3C-SiC (space group F-43m), (110) surface, 6.2 Å film, hydrogen-capped | PBE0@PBE | calculated band gap 4.1 eV [lab value: bulk SiC (3C, F-43m): band gap 2.36 eV (300 K)]
SiO2 (space group P6222) | HSE06 | calculated band gap 7.5 eV [lab value: SiO2 (phase not stated): band gap 9.0 eV (indirect)]
FeIrAl2 (space group Fm-3m) | PBEsol | calculated band gap 0.0 eV
CsNC (space group Amm2), (010) surface, 17.2 Å film | HSE06 | calculated band gap 5.8 eV
Al3As2Sb (space group Imm2), (010) surface, 6.2 Å film | HSEsol (remark: doubtful: so small a gap may close between the k-points) | calculated band gap 0.1 eV
YSc3Al2N6 (space group C2) | HSE06 | calculated band gap 1.6 eV
YSc4N5 (space group I4/m), (001) surface, 4.6 Å film | PBEsol | calculated band gap 0.5 eV